Computed values

Within HSE06 on r2SCAN geometries, an O atom (bonded to 1 Ga and 2 Zn; 3.11 Å from the defect) at an O vacancy (charge +2; the missing O was bonded to 3 Ga; nearest metals Ga at 1.9 Å, Ga at 2.1 Å, Ga at 2.4 Å, Ga at 3.3 Å and Ga at 3.3 Å) in amorphous 1:3:2 indium-gallium-zinc oxide (remark: such values missed their lab check; a learned potential made the glass; includes a lasting rearrangement of the glass) is found to have an electric quadrupole coupling constant C_Q of the O-17 nucleus of 4.45 MHz.

Within ωB97M-V/C-PCM//B3LYP-D4, water attack on the SiN_x model cluster Si(NH2)2(OH)-NHSiH3 in the aqueous phase with rupture of the Si–N bond (no additional explicit waters, 1 M etchant, associative pathway) (remark: this method missed its lab check; probably overstates the barrier, as another protonated group would leave first; ωB97M-V's Si-N barriers are far below those from measured etch rates) is found to have a Gibbs free energy barrier at 25 °C (largest rise from the reactants or any preceding minimum) of 107.3 kJ mol⁻¹ and a per-bond log10 TST rate (rate in s⁻¹) in water alone at T = 25 °C of -6.0.

the transition state for gas-phase oxidative addition of CH3OH to RhCl(PF3) to give RhH(CH3O)Cl(PF3) (on the singlet potential energy surface) was studied in ωB97X-D3(BJ), where its absolute frequency of the imaginary mode equals 1136 1/cm, its r_Rh–C (extra reactant–reactant bond) equals 2.54 Å, its Mayer bond order for the additional inter-reactant Rh-C bond equals 0.13 and its sum of Hirshfeld charges on the atoms of the first reactant equals 0.05 e.

RuF5* dissociation to RuF4* + F* on the Ru/Si termination of CsCl-type RuSi(110), I-precovered at 4.1 nm⁻² (cell cross-section 0.97 nm^2) was studied in r2SCAN+rVV10//rev-vdW-DF2 (remark: the same calculation in rev-vdW-DF2 missed its lab check on clean surfaces' barriers; the layer rearranges into a higher form than its reference, and a lower one may exist; no saddle, as the path falls straight to the products), where its apparent barrier along the proposed path, referenced to the gas-phase reactant equals -3.08 eV.

Within hybrid DFT (HSE06), a Co substitutional on Al (CoAl) in wurtzite aluminum nitride (P63mc) (charge +1, spin 5/2, about C3v symmetry, nucleus: N with 1 Co at 1.90 Å and 3 Al at 1.92 Å, 1.9 Å from the atom with the most spin, mean of 4 alike) is found to have a net p-electron spin within the atom's projector augmented-wave sphere of 0.255 electrons.

a short-circuited Rh(111)/Hf0.5Zr0.5O2(111)/Rh(111) capacitor with the film in the ferroelectric Pca2_1 phase (6 cation planes thick, ordered alloy, fcc Rh strained to fit the film, abrupt single-domain model, polarization counted from cubic fluorite, with 1/2 O removed and 1/2 F added for each outermost cation at its top interface, polarized away from the top interface) was studied in PBEsol on r2SCAN+rVV10 geometries (remark: not checked against measurements), where its Δ(E_CBM − EF) at the top interface relative to the stoichiometric termination equals -0.28 eV.

IrCl(ads) on (Al,Ir)-terminated IrAl(110) with I preadsorbed at 3.9 nm⁻² (cell cross-section 1.02 nm^2) was studied in r2SCAN+rVV10//rev-vdW-DF2 (remark: the same calculation in rev-vdW-DF2 missed its lab check on clean surfaces), where its reaction energy of formation from solid iridium, gaseous HCl and gaseous H2 equals 0.43 eV and its change in E_ads with respect to the pristine surface (positive = less strongly bound) equals 0.32 eV.

Within DFT (r2SCAN), a Ru substitutional on Zn (RuZn) in MgZn3Se4 (P-43m) (ordered phase of the alloy) (remark: the spin is unsure) is found to have a local magnetic moment on the Ru atom in charge state -1, within its PAW sphere of 2.29 μ_B.

Within rev-vdW-DF2, the reaction Al(iPr-amd)(CH3)* → Al(CH3)* + iPr-amd* on Al/Cu-terminated η2-CuAl(001) (axes b < c < a) (iPr-amd: N,N'-diisopropylacetamidinate) (remark: this method missed its lab check; the barrier may be far too high, as the path may not begin at the reactant's lowest pose) is found to have an activation barrier relative to the adsorbed reactant of 1.37 eV.

An O atom (bonded to 1 In and 3 Zn; 2.78 Å from the defect) at an O vacancy (charge 0; the missing O was bonded to 1 Ga and 2 Zn; nearest metals Zn at 1.6 Å, Ga at 1.6 Å, Zn at 2.1 Å, Zn at 3.3 Å and Ga at 3.3 Å) in amorphous In-Ga-Zn oxide (In:Ga:Zn = 1:1:2) was studied in LAK on r2SCAN geometries (remark: such values missed their lab check; a learned potential made the glass; includes a lasting rearrangement of the glass), where its electric quadrupole coupling constant C_Q of the O-17 nucleus equals -3.39 MHz.

A defect pair of the Te vacancy and the Cd vacancy (VTe–VCd) in zinc-blende cadmium telluride (F-43m) (q = 0) was studied in DFT (r2SCAN) (remark: such values missed their lab check, which had only other elements), where its Te 3d binding-energy shift from the defect-free crystal in the initial-state approximation (average of 3 atoms 3.3 Å from the defect center) equals -0.53 eV, its Cd 3d binding-energy shift from the defect-free crystal in the initial-state approximation (average of 3 atoms 4.2 Å from the defect center) equals 0.45 eV, its Cd 3d binding-energy shift from the defect-free crystal in the initial-state approximation (average of 6 atoms 4.8 Å from the defect center) equals -0.17 eV, its Cd 3d binding-energy shift from the defect-free crystal in the initial-state approximation (average of 3 atoms 5.7 Å from the defect center) equals -0.26 eV and its Te 3d initial-state CLS (binding-energy scale, perfect-crystal reference) of one atom at a distance of 5.9 Å from the defect centre equals 0.24 eV.

Within optB86b-vdW on r2SCAN geometries, Pd impurity in Ta (tantalum) (P42/mnm) (remark: the same calculation in r2SCAN missed its lab check) is found to have a Q_int (equilibrium, from the most stable site) of 4.38 eV.